Calculated properties

According to DFT (LDA), a neutral O interstitial in PtNb2Se6 (C2/m) (27-atom cell) has a DOS within ~0.4 eV of EF of 0.246 states/eV per atom.
At the DFT-PBEsol level, the (110) surface of BaSr3Zn2 (P4mm) (8.3 Å film) shows a calculated energy band gap of 0.00 eV.
According to r²SCAN+D3(BJ), neutral V_Pt (site 2 of 2) in TiPt₄S₁₀ (P-3m1) (45-atom simulation cell) has an average displacement of first-nearest-neighbor atoms away from the defect site of 0.077 Å and a maximum change in position of a host atom of 0.463 Å.
According to DFT (r2SCAN), the (0 0 1) Ag₂GeS₃ surface (P2₁/c) (t_film = 11.7 Å) has a nearest-neighbor distance averaged over all atoms of 2.301 Å, a slab thickness between the outermost nuclei of 9.919 Å and a shortest interatomic distance of 2.183 Å.
According to hybrid DFT (HSE06), Sr_La in LaPt₂B (P3₂12) (1 of 9 replaced) has a DOS within ~0.4 eV of EF of 0.219 states/eV per atom.
According to DFT (r2SCAN), neutral V_Ta (next to 2 Mo and 6 Ta) in Ta₇Mo (Im-3m) (32-atom simulation cell) has an average displacement of first-nearest-neighbor atoms away from the defect site of -0.156 Å and a maximum change in position of a host atom of 0.198 Å.
According to DFT (r2SCAN), Ta2P (I4/mcm) has a V/N of 15.5 Å³/atom.
According to DFT (r2SCAN), As_Sn in Nb₄SnSe₈ (F-43m) (1 of 4 replaced) has a cell parameter a of 10.64 Å, an average distance from the dopant site to its 4 nearest neighbors of 2.576 Å and a change in average atomic volume of -0.033 %.